DFT results

compound	symmetry	theory	remark	average distance from the Mg site to its 9 nearest neighbors [Å]
Mg2Ga2Sn3	P-1, #2	PBEsol	doubtful: the cells may differ in a second way, such as a distortion that only some of them made, so their differences needn't come from the stated change	3.196